First-principles data

At the Boltzmann equation in PET-MAD, on a structure that the potential relaxed and DFT didn't level, Zr2Ir2SnTe (P-4m2) (temperature: 300) shows an off-diagonal fraction κOD/κL at 300 K (phonon Boltzmann transport, MLFF) of 1.01 %, a four-phonon scattering rate normalized to the total rate for heat-carrying phonons at 300 K (BTE with MLP force constants) of 4.6 %, a cutoff MFP giving half of the total lattice thermal conductivity at 300 K by the BTE with a machine-learned force field of 35.5 nm, a lattice thermal conductivity along the a axis at 300 K from the Boltzmann transport equation with a machine learning interatomic potential of 9.55 W/(m·K), a MLIP-based phonon thermal conductivity in the b direction at 300 K from Boltzmann transport theory of 9.55 W/(m·K) and a lattice thermal conductivity κL in the c direction at 300 K from the phonon BTE with a machine learning interatomic potential of 9.22 W/(m·K).

At the r²SCAN level, high-temperature BaGeO3 shows a ΔEf of -2.5 eV per atom.

According to PBEsol, Nb6AlSn (Pm-3) has a ΔEf of -0.2 eV per atom.

According to r²SCAN, FeNiBe2 (P4/mmm) has a density of 6.05 g/cc, a formation energy with respect to competing phases of 42 meV atom⁻¹, an E_coh per atom of 4.51 eV per atom and a DOS at EF of 0.36 per eV per atom.